First-principles data

Dilute C incorporated on the Si sublattice in Pt2Si [I4/mmm, #139] was studied in r²SCAN (remark: with a chemical potential of -1.88 eV for the replaced atom), where its heat of solution from its element equals 3.51 eV.